Calculated properties

We ran r2SCAN on monoclinic GeSc6Te5 in C2/m, no. 12 and found that its atomic volume is 24.9 A^3/atom.